Simulation summary

B-substituted β-Ga2O3 (C2/m, B on Ga sites, B/(B+Ga) = 4.17 at.%, 1.6×10²¹ cm⁻³), neutral dopants periodically arranged on C_s sites with 4-fold oxygen coordination, undoped lattice constants from r2SCAN, SOC omitted
functional: LAK on r²SCAN geometries
remark: not checked against measurements
calculated undoped host band gap: 3.243 eV

Si3Ge (P-4m2) with B on 3.12% of the Ge sites (3.8×10²⁰ cm⁻³), ordered alloy, periodic array of neutral dopants, at the undoped r2SCAN lattice, no spin-orbit coupling
functional: LAK on r²SCAN geometries
remark: not checked against measurements
calculated undoped host band gap: 0.928 eV

Zn-site-doped ZnO (P63mc, [Ta]/([Ta]+[Zn]) = 2.78%, N_Ta = 1.2×10²¹ cm⁻³), ordered neutral dopants, r2SCAN lattice parameters of the pristine host, site symmetry 3m, spin-orbit coupling neglected
functional: TASK on r²SCAN geometries
remark: not checked against measurements
calculated undoped host band gap: 2.069 eV

β-phase Ga2O3 (C2/m) doped on Ga sites to Mo/(Mo + Ga) = 1.67 at.% (6.3×10²⁰ Mo atoms/cm³), periodic neutral impurity centers, 6 O in the first coordination shell, pristine r2SCAN lattice vectors, non-SOC calculation
functional: TASK on r²SCAN geometries
remark: not checked against measurements
calculated undoped host band gap: 4.060 eV

crystalline germanium (Fd-3m) with 3.4×10²⁰ cm⁻³ of tin impurities occupying 0.781% of the lattice sites, neutral dopants arranged periodically, fixed undoped r2SCAN cell, without spin-orbit interaction, E_c evaluated at L
functional: HSE06 on r²SCAN geometries
remark: not checked against measurements; the band edge that is followed isn't the host's outermost in this method
calculated undoped host band gap: 0.736 eV

InP (F-43m) with O on 3.7% of the P sites (7.3×10²⁰ cm⁻³), periodic array of neutral dopants, at the undoped r2SCAN+rVV10 lattice, no spin-orbit coupling
functional: r2SCAN meta-GGA
remark: not checked against measurements
calculated undoped host band gap: 1.083 eV

InGaZnO4 (R3m) with Ca on 6.25% of the Zn sites (7.7×10²⁰ cm⁻³), crystal with Ga and Zn in separate layers, periodic array of neutral dopants, at the undoped r2SCAN lattice, no spin-orbit coupling
functional: TASK on r²SCAN geometries
remark: not checked against measurements
calculated undoped host band gap: 2.672 eV
calculated E_g between filled and empty bands (doped supercell, sampled k-points): 2.756 eV

SnO2 (P42/mnm) at a substitutional Cl doping level of 5.7×10²⁰/cm³ (1.04% of O positions), non-SOC calculation, ordered array of charge-neutral dopants, local symmetry C_2v, undoped lattice constants from r2SCAN
functional: r2SCAN meta-GGA
remark: not checked against measurements
calculated undoped host band gap: 1.787 eV

Ti-substituted β-Ga2O3 (C2/m, Ti on Ga sites, Ti/(Ti+Ga) = 8.33 at.%, 3.2×10²¹ cm⁻³), periodic neutral impurity centers, 6 O in the first coordination shell, pristine r2SCAN lattice vectors, non-SOC calculation
functional: HSE06 on r²SCAN geometries
remark: not checked against measurements
calculated undoped host band gap: 4.151 eV

phosphorus-doped Si3Ge (space group P-4m2) at a dopant concentration of 1.5×10²¹ cm⁻³ (12.5% of the germanium sites), ordered alloy, neutral dopants in a periodic supercell, undoped r2SCAN lattice parameters, without SOC
functional: TASK on r²SCAN geometries
remark: not checked against measurements
calculated undoped host band gap: 0.756 eV

4H-SiC (P63mc) doped with indium to 3.0×10²¹ cm⁻³ (6.25% of the silicon sites), neutral dopants periodically arranged on hexagonal sites (4 C neighbors, symmetry 3m), undoped lattice constants from r2SCAN, SOC omitted
functional: TASK on r²SCAN geometries
remark: not checked against measurements
calculated undoped host band gap: 2.955 eV

SiC (polytype 3C, space group F-43m, dopant In, C-site dopant occupancy 3.12%, concentration 1.5×10²¹ cm⁻³), neutral dopants arranged periodically, fixed undoped r2SCAN cell, without spin-orbit interaction
functional: r2SCAN meta-GGA
remark: not checked against measurements
calculated undoped host band gap: 1.720 eV

bulk GaAs (F-43m) in which 1.56% of the gallium sites are occupied by carbon (impurity density 3.4×10²⁰ cm⁻³), neutral dopants arranged periodically, fixed undoped r2SCAN cell, without spin-orbit interaction
functional: LAK on r²SCAN geometries
remark: not checked against measurements
calculated undoped host band gap: 1.416 eV

Nb-doped 2H-MoS2 (P63/mmc) with 2% of Mo sites substituted (3.7×10²⁰ cm⁻³), bulk layered structure, periodically repeated neutral impurities, r2SCAN+rVV10 lattice of the pure host, spin-orbit coupling not included
functional: r²SCAN on r²SCAN+rVV10 geometries
remark: not checked against measurements
calculated undoped host band gap: 1.030 eV

crystalline silicon (Fd-3m) with 9.2×10²⁰ cm⁻³ of nitrogen impurities occupying 1.85% of the lattice sites, ordered neutral dopants, r2SCAN lattice parameters of the pristine host, site symmetry 3m, spin-orbit coupling neglected
functional: HSE06 on r²SCAN geometries
remark: not checked against measurements
calculated undoped host band gap: 1.149 eV

GaN (P63mc) with Ge on 1.39% of the Ga sites (6.1×10²⁰ cm⁻³), periodic array of neutral dopants, at the undoped r2SCAN lattice, no spin-orbit coupling
functional: r2SCAN meta-GGA
remark: not checked against measurements
calculated undoped host band gap: 2.326 eV

InAs (F-43m) with C on 3.7% of the In sites (6.6×10²⁰ cm⁻³), periodic array of neutral dopants, at the undoped r2SCAN+rVV10 lattice, no spin-orbit coupling
functional: TASK on r²SCAN geometries
remark: not checked against measurements
calculated undoped host band gap: 0.674 eV

bulk InP (F-43m) in which 3.7% of the indium sites are occupied by silicon (impurity density 7.3×10²⁰ cm⁻³), neutral dopants in a periodic supercell, lattice constants fixed at the undoped r2SCAN+rVV10 values, without SOC
functional: TASK on r²SCAN geometries
remark: not checked against measurements
calculated undoped host band gap: 1.814 eV

heavily tin-doped In2O3 (Ia-3) with 6.25% indium-site substitution (1.9×10²¹ cm⁻³), neutral dopants periodically arranged on sites of symmetry -3 with 6-fold oxygen coordination, undoped lattice constants from r2SCAN, SOC omitted
functional: LAK on r²SCAN geometries
remark: not checked against measurements
calculated undoped host band gap: 1.915 eV

P42/mnm SnO2 with [Bi_Sn] = 1.7×10²¹ cm⁻³ (6.25% of Sn sites), neutral dopants arranged periodically, fixed undoped r2SCAN cell, without spin-orbit interaction
functional: HSE06 on r²SCAN geometries
remark: not checked against measurements
calculated undoped host band gap: 2.827 eV
calculated E_g between filled and empty bands (doped supercell, sampled k-points): 0.229 eV

Ce-substituted β-Ga2O3 (C2/m, Ce on Ga sites, Ce/(Ce+Ga) = 8.33 at.%, 3.2×10²¹ cm⁻³), periodic neutral impurity centers, 6 O in the first coordination shell, pristine r2SCAN lattice vectors, non-SOC calculation
functional: HSE06 on r²SCAN geometries
remark: not checked against measurements
calculated undoped host band gap: 4.151 eV
calculated E_g between filled and empty bands (doped supercell, sampled k-points): 0.820 eV

Zn-site-doped ZnO (P63mc, [Sn]/([Sn]+[Zn]) = 2.78%, N_Sn = 1.2×10²¹ cm⁻³), neutral dopants arranged periodically, fixed undoped r2SCAN cell, without spin-orbit interaction
functional: HSE06 on r²SCAN geometries
remark: not checked against measurements
calculated undoped host band gap: 2.514 eV
calculated E_g between filled and empty bands (doped supercell, sampled k-points): 1.144 eV

heavily carbon-doped germanium (Fd-3m, 3.12% of sites substituted, 1.4×10²¹ cm⁻³), neutral dopants arranged periodically, fixed undoped r2SCAN cell, without spin-orbit interaction, E_c evaluated at L
functional: HSE06 on r²SCAN geometries
remark: not checked against measurements; the band edge that is followed isn't the host's outermost in this method
calculated undoped host band gap: 0.733 eV

P42/mnm SnO2 with [Ta_Sn] = 1.7×10²¹ cm⁻³ (6.25% of Sn sites), neutral dopants arranged periodically, fixed undoped r2SCAN cell, without spin-orbit interaction
functional: r2SCAN meta-GGA
remark: not checked against measurements
calculated undoped host band gap: 1.787 eV